DFT results

EtOH adsorbed on hydroxylated β-Ga2O3(010), with 5.8 terminal OH and 5.8 bridging OH per nm², coverage 0.73 per nm², intact by r2SCAN+rVV10 -> Bader net charge on the adsorbed molecule or its fragments 0.05 e, VL shift upon adsorption -0.35 eV
H2O adsorbed on low-cristobalite SiO2(101) with a surface NH2 density of 4.9 nm⁻², coverage 0.61 × 10¹⁴ cm⁻², molecular state by r2SCAN+rVV10 (remark: the surface is metastable, as it has a lower form) -> Bader net charge on the adsorbed molecule or its fragments -0.03 e, VL shift upon adsorption 0.40 eV
SiH4 adsorbed on Si-terminated CoSi2(111) precovered with 3.6 CO per nm², 1.12 nm² cell by rev-vdW-DF2 -> net adsorbate charge (Bader partitioning of the electron density) 0.00 e, ΔΦ_ads -0.12 eV, maximum harmonic vibrational wavenumber of the adsorbate 2182 cm^-1
ethanethiol/W(110) adsorption system with a bare substrate surface, coverage 0.88 × 10¹⁴ cm⁻², molecular state by r2SCAN+rVV10 (remark: at best metastable, as a reacted form is lower in r2SCAN+rVV10) -> Bader net charge on the adsorbed molecule or its fragments -0.20 e, change in work function on adsorption (ΔΦ) -1.01 eV
CHC* on Ni/Si-terminated NiSi(111) with Si* preadsorbed at 10.4 nm⁻², in-plane cell area 1.16 nm² by rev-vdW-DF2 -> net adsorbate charge (Bader partitioning of the electron density) -2.08 e, ΔΦ_ads -0.13 eV, maximum harmonic vibrational wavenumber of the adsorbate 2972 cm^-1
SiH(NMe2)3 adsorbed on β-Si3N4(0001) with 6.0 NH2 and 6.0 NH per nm², coverage 0.67 × 10¹⁴ cm⁻², molecular state by r2SCAN+rVV10 -> Bader net charge on the adsorbed molecule or its fragments 0.01 e, VL shift upon adsorption -0.06 eV
Hf(HCl)(NH)Cl2 adsorbed on the Hf/N termination of HfN(100) by rev-vdW-DF2 -> net adsorbate charge (Bader partitioning of the electron density) -0.68 e, ΔWF on adsorption, 1.03 nm² per adsorbate 0.03 eV, maximum harmonic vibrational wavenumber of the adsorbate 3436 cm^-1
SiCl2SiCl3 adsorbed on the Si-terminated (10-11) surface of hexagonal MoSi2 by rev-vdW-DF2 -> net adsorbate charge (Bader partitioning of the electron density) -0.43 e, ΔWF on adsorption, 1.07 nm² per adsorbate 0.63 eV, maximum harmonic vibrational wavenumber of the adsorbate 555 cm^-1
pyridine (C5H5N) on the clean (111) surface of rhodium, coverage 1.01 × 10¹⁴ cm⁻², molecular state by r2SCAN+rVV10 -> Bader net charge on the adsorbed molecule or its fragments -0.33 e, change in work function on adsorption (ΔΦ) -0.78 eV
atomic O adsorbed on Ir(111) precovered with 1.9 (MeCp) per nm², in-plane cell area 1.61 nm² by rev-vdW-DF2 -> net adsorbate charge (Bader partitioning of the electron density) -0.83 e, ΔΦ_ads 0.06 eV, maximum harmonic vibrational wavenumber of the adsorbate 481 cm^-1
CH3CH(CH2)NC(CH3)NCH(CH3)CH3 adsorbed on the Co/Si termination of CoSi(100) by rev-vdW-DF2 -> net adsorbate charge (Bader partitioning of the electron density) -1.25 e, ΔWF on adsorption, 1.56 nm² per adsorbate -0.96 eV, maximum harmonic vibrational wavenumber of the adsorbate 3112 cm^-1
RuCl(CO) adsorbed on Al-terminated RuAl(100) by rev-vdW-DF2 -> net adsorbate charge (Bader partitioning of the electron density) -2.12 e, ΔWF on adsorption, 1.07 nm² per adsorbate 1.12 eV, maximum harmonic vibrational wavenumber of the adsorbate 1826 cm^-1
Mo(CH2CHCH2)Cp(CO)2 adsorbed on Mo(110) precovered with 2.9 CH2CHCH2 per nm², 1.75 nm² cell by rev-vdW-DF2 (remark: the layer rearranges into a higher form than its reference, and a lower one may exist; an adsorbed state may be short-lived; the search may have missed a lower arrangement of the layer) -> net adsorbate charge (Bader partitioning of the electron density) -2.89 e, ΔΦ_ads -0.15 eV, maximum harmonic vibrational wavenumber of the adsorbate 3174 cm^-1
PH3 on GaN(0001), top Ga atoms three-quarters OH-terminated and one-quarter H2O-terminated, coverage 0.95 × 10¹⁴ cm⁻², molecular state by r2SCAN+rVV10 (remark: the slab has an unscreened polarization field; the surface is metastable, as it has a lower form) -> Bader net charge on the adsorbed molecule or its fragments 0.04 e, VL shift upon adsorption -0.17 eV
CH3N(CH2)CHC(CH2)O adsorbed on Cu(111) by rev-vdW-DF2 -> net adsorbate charge (Bader partitioning of the electron density) -0.52 e, ΔWF on adsorption, 0.9 nm² per adsorbate -1.01 eV, maximum harmonic vibrational wavenumber of the adsorbate 3105 cm^-1
SiHCl3 adsorption complex on fully NH-terminated TiN(111), the NH sitting in the following N layer positions, coverage 1.08 × 10¹⁴ cm⁻², molecular state by r2SCAN+rVV10 (remark: an idealized termination) -> Bader net charge on the adsorbed molecule or its fragments 0.00 e, change in work function on adsorption (ΔΦ) -0.26 eV
Cl2 on Si(100)-(2×1) with each dimer atom capped by a single H, coverage 0.85 × 10¹⁴ cm⁻², molecular state by r2SCAN+rVV10 (remark: at best metastable, as a reacted form is lower in r2SCAN+rVV10) -> Bader net charge on the adsorbed molecule or its fragments -0.10 e, VL shift upon adsorption 0.19 eV
RuCp2 adsorbed on bare Cu2O(111), coverage 0.81 × 10¹⁴ cm⁻², molecular state by r2SCAN+rVV10 -> Bader net charge on the adsorbed molecule or its fragments 0.06 e, VL shift upon adsorption -0.96 eV
HNMe2 adsorbed on hydroxylated monoclinic HfO2(-111), with 2.3 terminal OH, 2.3 bridging OH and 2.3 H2O per nm², coverage 0.76 × 10¹⁴ cm⁻², molecular state by r2SCAN+rVV10 -> Bader net charge on the adsorbed molecule or its fragments 0.07 e, VL shift upon adsorption -0.49 eV
HF adsorbed on bare zinc-blende ZnS(110), coverage 0.82 × 10¹⁴ cm⁻², molecular state by r2SCAN+rVV10 -> Bader net charge on the adsorbed molecule or its fragments -0.05 e, VL shift upon adsorption 0.03 eV
ZrCp(NMe2)3 adsorbed on bare C54-TiSi2(001), coverage 0.64 per nm², intact by r2SCAN+rVV10 (remark: the thin slab distorts; the surface is metastable, as it has a lower form; at best metastable, as a reacted form is lower in r2SCAN+rVV10) -> Bader net charge on the adsorbed molecule or its fragments -0.39 e, change in work function on adsorption (ΔΦ) -0.84 eV
SiH2N(C(CH3)(NCH3))(CH3) adsorbed on Sc/Si-terminated ScSi(010) (axes c < a < b) by rev-vdW-DF2 (remark: the program warned about an electronic state) -> net adsorbate charge (Bader partitioning of the electron density) -0.99 e, ΔWF on adsorption, 1.16 nm² per adsorbate -0.32 eV, maximum harmonic vibrational wavenumber of the adsorbate 3068 cm^-1
cyclo[CCHCHCHCH] adsorbate on the Si-terminated (110) surface of Mo3Si by rev-vdW-DF2 -> net adsorbate charge (Bader partitioning of the electron density) -1.13 e, ΔWF on adsorption, 1.35 nm² per adsorbate -0.20 eV, maximum harmonic vibrational wavenumber of the adsorbate 3127 cm^-1
atomic Ru adsorbed on Ru(0001) precovered with 9.8 CO per nm², 1.02 nm² cell by rev-vdW-DF2 -> net adsorbate charge (Bader partitioning of the electron density) 0.79 e, ΔΦ_ads -0.46 eV, maximum harmonic vibrational wavenumber of the adsorbate 231 cm^-1